{"compound": "ordered Cd0.5Hg0.5S", "space_group": "P3m1, #156", "system": "(11-20) surface, film thickness 6.2 Å", "method": "PW91", "remark": "doubtful: it includes the strain energy of another functional's geometry", "surface energy [J/m²]": 0.25}
{"compound": "anti-CdI2-type dititanium oxide", "space_group": "P-3m1, #164", "system": "(11-20) surface, film thickness 7.4 Å", "method": "SevenNet-l3i5 (machine-learned potential)", "surface energy [J/m²]": 1.40}
{"compound": "CuAl2 (copper dialuminide)", "space_group": "Cmmm, #65", "system": "(010) surface, film thickness 5.8 Å", "method": "PET-OMAD-S (machine-learned potential)", "surface energy [J/m²]": 1.20}
{"compound": "Al3AsSb2", "space_group": "P3m1, #156", "system": "(11-20) surface, film thickness 10.6 Å", "method": "GGA-PBE", "remark": "doubtful: it includes the strain energy of another functional's geometry", "surface energy [J/m²]": 0.56}
{"compound": "Ti6CN5", "space_group": "C2/m, #12", "system": "(100) surface, film thickness 13.6 Å", "method": "SevenNet-0 (machine-learned potential)", "surface energy [J/m²]": 2.63}
{"compound": "Cu3Au-type Ni3Mn", "system": "(111) surface, film thickness 4.0 Å", "method": "GGA-PBEsol", "surface energy [J/m²]": 2.38}
{"compound": "Mg6S3Te2Se", "space_group": "P31m", "system": "(10-10) surface, 12.8 Å film", "method": "LDA", "remark": "doubtful: it includes the strain energy of another functional's geometry", "surface energy [J/m²]": 0.44}
{"compound": "WMo2Si6", "space_group": "Immm, #71", "system": "(001) surface, film thickness 19.2 Å", "method": "GGA-PBEsol", "surface energy [J/m²]": 2.92}